CaTiP2O8 (#12), +3.6% equibiaxial strain in (100) by CAM-B3LYP => photon energy at which the absorption coefficient reaches 10 μm⁻¹ 7.631 eV, reflectivity at 589 nm 5.838 %, refractive index n (λ = 589 nm) 1.637, k (589 nm) 0.000, refractive index n (λ = 193 nm) 1.839, k (193 nm) 0.000
NaMnAs (#129), external pressure of 4.5 GPa by BLYP (remark: doubtful) => volume per atom 17.6 Å³/atom
FeIn2SnO6 (#148), non-spin-polarized by DFT (PBEsol) => volume per atom 11.4 Å³/atom
Al2TaNbO8 (Cm), -1% biaxial strain in the (100) plane by DFT (PBEsol) (remark: doubtful) => electron band mass 1.49 m₀
Co4ZnGa3 (#123) by PET-OMat-S (machine-learned potential) => lowest optical-branch frequency at the BZ center (negative for an imaginary mode) 96.37 cm^-1
Cs3FeO4 (I4/mmm) by DFT (PBEsol) => net magnetic moment μ 0.62 μB/atom
β-MoSi2, -1.5% [0001] uniaxial strain by hybrid DFT (HSE06) => mean ε_trans 0.391 %
NiRuAl3 (#107) by DFT (PBEsol) => electronic DOS in a window of about ±0.4 eV centered on the Fermi energy 0.292 states/eV per atom, relative energy vs. Cmmm ordering -44.09 meV/atom
Fr2PtF6 (#225) by mBJ => computed bandgap 4.23 eV
MgP2 (#64) by SevenNet-l3i5 (machine-learned potential) => lowest optical-branch frequency at the BZ center (negative for an imaginary mode) 72.17 cm^-1
AgPAsN (I212121) by PET-OMat-S (machine-learned potential) => formation enthalpy 0.11 eV/atom
CrNiCo4Al2 (#166) by DFT (r2SCAN) (remark: doubtful: it includes the strain energy of another functional's geometry) => formation enthalpy -0.21 eV/atom